Computed values

Compound, Symmetry, Functional, Remark, Heat of formation [eV/atom]
PbAgSeF, P4/nmm, MS2, doubtful: it includes the strain energy of another functional's geometry, -0.95